First-principles data

Ga5HfZr2 [I4mm, #107] / r²SCAN / formation energy: -0.52 eV/atom
Sn2PdSrSi [I4mm, #107] / r²SCAN / formation energy: -0.55 eV/atom
wolframite-type TaScO4 / MS-PBEl / formation energy: -3.14 eV/atom
ZnCu2Ni [P4/mmm, #123] / TM (remark: doubtful: it includes the strain energy of another functional's geometry) / formation energy: -0.14 eV/atom
VMoIr6 [Fm-3m] / RPA@r²SCAN / formation energy: -0.42 eV/atom
Ti2Ru6B [Fm-3m] / GGA-PBEsol / formation energy: -0.30 eV/atom
Li2RbCsBrCl3 [Cm, #8] / PET-OMat-S (machine-learned potential) / formation energy: -1.97 eV/atom
Co3Ru3MoTa [P4mm, #99] / SevenNet-0 (machine-learned potential) / formation energy: -0.10 eV/atom
CuAg [Amm2, #38] / r²SCAN+SOC (remark: doubtful: it includes the strain energy of another functional's geometry) / formation energy: 0.37 eV/atom
CuIr2Nb [I4/mmm, #139] / HSE (remark: doubtful: it includes the strain energy of another functional's geometry) / formation energy: -0.48 eV/atom
Ca2SrTe3 [P-3m1, #164] / OFR2 / formation energy: -1.81 eV/atom
AuCa2O2Br [R-3m, #166] / r²SCAN / formation energy: -2.28 eV/atom
In3Al2As2Bi3 [Imm2, #44] / LDA / formation energy: -0.07 eV/atom
V3Ta2TiN6 [P3m1, #156] / r²SCAN / formation energy: -1.33 eV/atom
Y4ZnMgO8 [F-43m, #216] / r²SCAN / formation energy: -3.24 eV/atom
TiGeO4 [Cmmm] / r²SCAN / formation energy: -2.60 eV/atom
SnMoS2Se2 [P-6m2, #187] / LDA (remark: doubtful: it relaxed to a cell whose proportions differ from the given one's by over 8%) / formation energy: -0.47 eV/atom
Cu2HgS2Te [P3m1, #156] / HSE / formation energy: -0.07 eV/atom
PbCdSn2Se4 [P2/m] / GGA-PBEsol / formation energy: -0.46 eV/atom
ordered Sc0.4In0.6N [Imm2, #44] / r²SCAN+SOC / formation energy: -0.79 eV/atom
Al2SnSi3O11 [P1] / GGA-PBEsol (remark: doubtful: it includes the strain energy of another functional's geometry) / formation energy: -2.60 eV/atom
InGd2La [P4/mmm, #123] / MACE-MPA-0 (machine-learned potential) (remark: not the ground state) / formation energy: -0.25 eV/atom
Ti2Ru3IrAl2 [I-4m2] / PET-MAD-S 1.6 (machine-learned potential) / formation energy: -0.97 eV/atom
CaB2GeO6 [R-3] / GGA-PBEsol / formation energy: -2.50 eV/atom
Nb4CN [I-4m2, #119] / r²SCAN / formation energy: -0.70 eV/atom
GaHg2AgSe3S [Cm, #8] / MS0 (remark: doubtful: it includes the strain energy of another functional's geometry) / formation energy: -0.33 eV/atom
Pt2TaS3Se3 [Cm, #8] / rVV10 / formation energy: -0.53 eV/atom
RbCsSe [F-43m, #216] / GGA-PBEsol / formation energy: -1.07 eV/atom
ordered PbS0.25Se0.75 [R-3m, #166] / MS-B86bl (remark: doubtful: it includes the strain energy of another functional's geometry) / formation energy: -0.46 eV/atom
InAl3AsBi3 [Amm2, #38] / r²SCAN / formation energy: -0.12 eV/atom
Ga5N4 [R-3m, #166] / rVV10 / formation energy: 0.06 eV/atom
GeSi9 [R3m] / LDA (remark: doubtful: it includes the strain energy of another functional's geometry) / formation energy: 0.01 eV/atom